Computed values

Calculations on VSnPtSe6 (space group Cm) (spins alternating (110) planes) with HSE06+D3(BJ) yield a theoretical band-gap energy of 0.0 eV.
With PET-MAD-S 1.6 (machine-learned potential), we obtain for Mg3Sr3SeTeS4 (space group C2) a Hill-averaged shear modulus G_H of 30.46 GPa, a Hill-averaged Young's modulus of 76.72 GPa, a VRH Poisson's ratio of 0.259, an aggregate compressional wave velocity V_P of 4.965 km s⁻¹, a polycrystalline shear wave velocity of 2.831 km s⁻¹ and a θ_D^el of 322.9 K.
Calculations on LiMgCoPb intermetallic (space group F-43m) with DFT-PBEsol yield an electronic density of states near the Fermi level (within about 0.2 eV) of 0.705 states/eV per atom, an average Fermi velocity of 4.473 10⁵ m/s, a spin polarisation near the Fermi level of -11.17 %, a Hill-averaged shear modulus G_H of 43.80 GPa, a Hill-averaged Young's modulus of 110.1 GPa and an elastic modulus C11 of 108.9 GPa.
Calculations on ordered Ba0.5Sr0.5ZrO3 (space group Imm2) with DFT-r2SCAN yield a unit-cell edge length a of 5.893 Å, a lattice parameter b of 8.291 Å, a unit-cell parameter c of 5.906 Å, a mass density of 5.794 g/cc, a mean nearest-neighbour (NN) spacing of 2.205 Å and a minimum first-shell distance around O of 2.095 Å.
With DFT-r2SCAN, we obtain for MnRuSi4 (manganese ruthenium silicide) (space group P4/mmm) (cell parameters taken from MnFeSi4) an electronic density of states near the Fermi level (within about 0.2 eV) of 0.437 states/eV per atom.
With SevenNet-l3i5 (machine-learned potential), we obtain for MnGaAl intermetallic (space group P42/mmc) a volume of 16 Å³/atom.
Calculations on C6H6N2O4S (space group Cc) with r2SCAN+D3(BJ) (remark: doubtful) yield a directionally averaged hole effective mass (harmonic mean) of 2.870 m0.
With DFT-HSE06, we obtain for Be4CdTe5 (beryllium cadmium telluride) (space group I-4m2) a theoretical direct gap E_g,dir of 2.529 eV, a directionally averaged hole effective mass (harmonic mean) of 0.337 m0 and a median optical transition energy E_med of 5.805 eV.
With HLE17, we obtain for ordered Fe3Al0.75Ga0.25 (space group Imm2) (FM spin arrangement) a theoretical band-gap energy of 0.0 eV.
Calculations on Sr2GeO2Te2 (space group C2/m) (at a pressure of 1.5 GPa) with B3PW91 yield a theoretical direct gap E_g,dir of 1.891 eV.
With PET-OMat-S (machine-learned potential), we obtain for YPd5Ge2 (yttrium palladium germanide) (space group Immm) a lowest q = 0 optical phonon frequency ν_opt (minus sign if imaginary) of 48.53 1/cm.
Calculations on germanium(IV) sulfide (space group P21/c) with DFT-HSE06 yield a theoretical direct gap E_g,dir of 3.542 eV.
Calculations on Sn3P2Se6 (space group P-3) with LAK (remark: doubtful: the gap is so narrow that the bands may be inverted) yield a directionally averaged hole effective mass (harmonic mean) of 0.214 m0.
With DFT-HSE06, we obtain for Li5NI2 (space group Immm) a volume of 20 Å³/atom.
Calculations on WCo4Rh4 (space group Cm) (+2% biaxial strain in the (100) plane) with HSE12 (remark: doubtful: the run may have ended in a false, metastable or unconverged electronic or spin state) yield a magnetization M of 1.1 Bohr magnetons per atom.
Calculations on MoMnCrO6 (molybdenum manganese chromium oxide) (space group P312) with DFT-PBEsol (remark: not the ground state; doubtful) yield a volume of 10 Å³/atom.